Q: What does r2SCAN+rVV10 give for the ligand transfer O* + WOF4 → O-WOF3* + F*, which hands F to a top Mg atom (originally bonded to 5 O) on bare MgO(100) (1.41 nm² cell) (remark: the saddle may be that of another motion)?
A: The zero-point correction to the activation barrier (from the adsorbed state) is -0.02 eV and the zero-point correction to the transition-state energy (relative to the separated reactants) is 0.02 eV.

Task: estimate the r2SCAN ΔSCF result for an O atom (neighbours In at 2.06 Å (which has 5 O), In at 2.11 Å (5 O), In at 2.15 Å (5 O)) in amorphous mixed oxide of indium, gallium and zinc in the atomic proportions 10:1:1 (defect-free, quenched sample 5) (remark: not checked against measurements; a learned potential made the glass).
Answer: core-level O 1s binding-energy shift (relative to its element's mean in the defect-free film) -0.54 eV

Q: What does r2SCAN+rVV10 give for a shorted metal-ferroelectric-metal structure of Pca2_1 Hf0.5Zr0.5O2(001) with Ti-terminated TiN(111) as top and bottom electrodes (8 cation planes thick, ordered alloy, rock-salt TiN strained to fit the film, abrupt single-domain model, polarization counted from cubic fluorite, with Zr in place of all the outermost cations at its top interface, polarized away from the top interface, at the interface that the polarization points away from) (remark: not checked against measurements; the film became distorted at an interface)?
A: The areal density of contacts from the film's O to the electrode's Ti is 22.7 per nm², the shortest length of contacts from the film's O to the electrode's Ti is 2.09 Å, the mean length of contacts from the film's O to the electrode's Ti is 2.15 Å, the areal density of contacts from the film's Zr to the electrode's Ti is 26.5 per nm², the shortest length of contacts from the film's Zr to the electrode's Ti is 2.89 Å and the mean length of contacts from the film's Zr to the electrode's Ti is 3.43 Å.

Task: estimate the r2SCAN-D4/SMD//B3LYP-D4 result for the aqueous reaction with reactants Br2 and AlCl2(PH2)(H2O) and products PH2Br and AlBrCl2(H2O) (undissociated molecules at 1 mol/L in pure water, no explicit solvent) (remark: checked against only a few measurements).
Answer: Gibbs energy of reaction at 25 °C -227.9 kJ/mol

Q: What does rev-vdW-DF2 give for the band of the C-O stretch of CO bonded to Ru (the lower in wavenumber of 2 such; one mode per cell) at the reacting site before the step O-Ru(C5H5)(CO)2* + H2O → O-Ru(OH)(CO)2* + CpH (earlier: RuCpEt(CO)2 binds at O-H and loses Et as C2H6) on SiO2(101) (α-cristobalite, 4.9 single silanols/nm²) (1.6 nm² cell)?
A: The mean length of the stretching bonds is 1.160 Å.

Task: estimate the r2SCAN on HSE06 geometries result for the point defect Pt_Hf in HfZrO4 (Pc, #7) (polar orthorhombic phase, Hf and Zr in alternate (001) planes, charge +1, spin 1/2, about C1 symmetry, nucleus: Hf with 7 O at 2.01 to 2.43 Å, 2.43 Å from the atom with the most spin) (remark: hardly checked against measurements for such a metal; the isotropic part lacks core polarization).
Answer: isotropic ¹⁷⁷Hf hyperfine coupling a -5.06 MHz and axial ¹⁷⁷Hf hyperfine coupling b (A∥ = a + 2b) -0.23 MHz

Task: estimate the PBEsol result for the band of the antisymmetric N-H stretch of weakly hydrogen-bonded NH2 bonded to Hf and Si (one mode per cell) at the reacting site before the step N-HfCl2(NH2)* + NH3 → N-HfCl(NH2)2* + HCl (earlier: HfCl4 binds at N-H and loses Cl as HCl, then NH3 replaces the grafted group's Cl with NH2, releasing HCl) on β-Si3N4(0001) (NH2: 6.0 nm⁻², NH: 6.0 nm⁻²) (1.5 nm² cell) (remark: not checked against measurements).
Answer: infrared intensity (per cell, field normal to the surface) 11 km/mol

Task: estimate the PBEsol on rescaled r2SCAN geometries result for one additional F atom incorporated in an amorphous Ru72B28 matrix (in one cell, at the highest saddle of the easiest endless path, with nearby atoms Ru 2.05, B 2.18, Ru 2.23, Ru 2.26, Ru 2.27, Ru 2.48 Å away, without zero-point energy) (remark: not checked against measurements; for H in metallic glasses such barriers are mostly above the measured ones; a learned potential made the glass).
Answer: activation energy of permeation (per atom, from F2 gas) 1.44 eV

Q: What does DD-PBE0 on HSE06 geometries give for Fe on Y's site in cubic Y2O3 (Ia-3) (charge -2, spin 3/2, on the Y site with 6 O at a mean 2.28 Å, about C1 symmetry, nucleus: O with 4 Y at 2.23 to 2.30 Å, 3.77 Å from the atom with the most spin)?
A: The isotropic ¹⁷O hyperfine coupling a is 2.61 MHz, the axial ¹⁷O hyperfine coupling b (A∥ = a + 2b) is 0.33 MHz, the quadrupole coupling eQVzz/h of ¹⁷O is -0.65 MHz and the net spin on the atom (in its Voronoi cell) is -0.028 electrons.

Q: What does r2SCAN give for the point defect Zn_i in zircon (ZrSiO4) (remark: this charge state isn't settled)?
A: The distance from the Zn atom to its nearest neighbour, O (charge -1) is 2.03 Å and the distance from the Zn atom to its nearest neighbour, O (charge -2) is 1.92 Å.

Q: What does optB88-vdW on rev-vdW-DF2 geometries give for an ordered monolayer of the silanetriol C4H12O3Si (O-H* + R-Si(OH)3 → O-Si(OH)2R* + H2O, R = butyl) on 4H-SiC(0001), with one OH on each top Si atom (remark: this kind of calculation missed its lab check; on the hexagonally stacked one of this polytype's two terraces; the silanes aren't cross-linked)?
A: The packing density with the lowest energy per molecule (out of 3.49, 4.07 and 4.88) is 3.49 molecules/nm².

Task: estimate the harmonic transition-state theory on rev-vdW-DF2 result for the surface reaction SiBrCl(ads) → SiBr(ads) + Cl(ads) on ScSi(010) with mixed Sc/Si termination (c < a < b) (remark: this method missed its lab check on barriers; an adsorbate has partly split; the barrier may be far too high, as the path may not begin at the reactant's lowest pose; the saddle is mainly another motion than the bond's breaking).
Answer: log10 of the backward rate constant in s⁻¹ (300 °C, per site at unit coverages) -3.9

Task: estimate the ωB97M-V//ωB97X-D3(BJ) result for the gas-phase dissociation Ti(MeCp)H3⁺ (rearranged) → TiH3 + MeCp⁺ (remark: not checked against measurements; unsure, as CCSD(T) disagrees; a ground state's spin is unsure).
Answer: dissociation energy at 0 K 4.20 eV

Q: What does DD-PBE0 on HSE06 geometries give for the point defect Sc_Si in Si2N2O (Cmc21, #36) (charge +1, spin 1, about C1 symmetry, nucleus: N with 2 Si at 1.75 to 1.76 Å and 1 Sc at 2.17 Å, with the most spin)?
A: The isotropic ¹⁴N hyperfine coupling a is 13.6 MHz, the axial ¹⁴N hyperfine coupling b (A∥ = a + 2b) is 19.1 MHz, the quadrupole coupling eQVzz/h of ¹⁴N is 5.14 MHz and the net spin on the atom (in its Voronoi cell) is 0.839 electrons.

Task: estimate the HSE06 result for the point defect Gd_Al in GaAlSb2 (P-4m2, #115) (an ordered alloy).
Answer: only stable charge 0.00 e

Task: estimate the PBEsol on HSE06 geometries result for the point defect Ta_i in GaAs (charge +1, spin 1, about C3v symmetry, nucleus: As with 4 Ga at 2.47 to 2.55 Å and 1 Ta at 2.83 Å, 2.83 Å from the atom with the most spin, mean of 3 alike).
Answer: quadrupole coupling eQVzz/h of ⁷⁵As 17.2 MHz and net spin on the atom (in its Voronoi cell) 0.098 electrons

Task: estimate the RPBE//rev-vdW-DF2 result for the cleavage of SiH2I2* into SiHI2* and H* on the (100) face of Co/Si-terminated CoSi predosed with 1.3 iPr-amd per square nanometre (1.56 nm² cell, iPr-amd: N,N'-diisopropylacetamidinate).
Answer: activation barrier from the adsorbed reactant 0.24 eV and energy of the transition state relative to the gas-phase reactant 0.03 eV

Task: estimate the HSE06 result for a regular Si-Si bond with added H and NH2 near the interface of nitrided SiO2 on Si(001) (1.2 Å into the Si from interface 1) (remark: one site in one model; one charge is only metastable; a lower structure may be missing; this method missed its lab check).
Answer: transition level above valence band of Si (+2/0) -0.19 eV and transition level above valence band of Si (+1/0) -0.62 eV

Q: What does r2SCAN give for a Zn atom (bonded to 4 O; 2.59 Å from the defect) at two interstitial H from a split H2 (charge 0; as one H on metal and a hydroxyl; the metals nearest to either H are Zn at 1.7 Å, Zn at 1.7 Å, Zn at 2.3 Å, Zn at 2.4 Å and Zn at 2.6 Å) in amorphous In-Zn oxide (In:Zn = 1:5) (remark: such values missed their lab check; a learned potential made the glass)?
A: The quadrupole coupling C_Q of ⁶⁷Zn is 23.4 MHz and the field-gradient asymmetry η is 0.70.

Task: estimate the PBEsol result for substitutional Zn at the Σ5(310)[001] symmetric tilt grain boundary in fcc Cu (one Zn atom per 0.20 nm² of boundary, pulled along its normal at 0 K with the lateral lattice held, 40-site bicrystal 3.6 Å across at its narrowest with boundaries 12 Å apart, strain counted from the clean bicrystal's length, tension positive).
Answer: normal stress (at 0% strain) -0.6 GPa, normal stress (at 3% strain) 4.8 GPa, normal stress (at 6% strain) 9.2 GPa, normal stress (at 9% strain) 12.9 GPa, normal stress (at 12% strain) 15.9 GPa and normal stress (at 15% strain) 17.6 GPa

Q: What does r2SCAN give for the point defect Mo_Ni in Ni3Si (Pm-3m, #221) (rich limits set by the pure elements or spontaneous vacancies, ignoring other compounds) (remark: not checked against measurements)?
A: The solution energy (Ni-rich, Mo from bulk Mo) is 1.71 eV and the solution energy (Si-rich, Mo from bulk Mo) is 1.13 eV.

Task: estimate the r2SCAN result for N migration by the interstitial mechanism in HfB2 (P6/mmm) (remark: not checked against measurements; a lower path may have been missed).
Answer: migration barrier for diffusion in three dimensions (without zero-point energy) 1.47 eV and migration barrier for diffusion in three dimensions (with zero-point energy) 1.45 eV

Task: estimate the LAK with a full core hole on r2SCAN geometries result for an O atom (neighbours Ga at 1.85 Å (which has 4 O), Ga at 2.08 Å (5 O), In at 2.12 Å (5 O); 2.16 Å from the defect) at an O vacancy (charge +2; the missing O was bonded to 1 In and 3 Ga; nearest metals In at 2.0 Å, Ga at 2.3 Å, Ga at 2.3 Å, Ga at 2.6 Å and Ga at 3.4 Å) in amorphous mixed oxide of indium, gallium and zinc in the atomic proportions 1:2:1 (remark: such values missed their lab check; a learned potential made the glass; includes a lasting rearrangement of the glass).
Answer: shift of the onset of the O K-edge absorption (relative to the same atom without the defect) -0.81 eV and shift of the centroid of the O K-edge absorption (relative to the same atom without the defect) -0.38 eV

Task: estimate the r2SCAN+rVV10 result for wurtzite GaN with Ca on 4.17% of the cation sites and Ge on 4.17% of the cation sites (stress-free, one quasi-random Ga44Ca2Ge2N48 cell, single domain) (remark: this method missed its lab check).
Answer: piezoelectric constant d33 3.1 pm/V, piezoelectric constant d31 -1.6 pm/V, piezoelectric constant d15 -3.6 pm/V and piezoelectric constant d33,f of a clamped film (along c) 2.20 pm/V